At the PBEsol level, CaCH2O3Cl (C2/m) shows a mean Ca–neighbor distance (6 nearest neighbors) of 2.453 Å.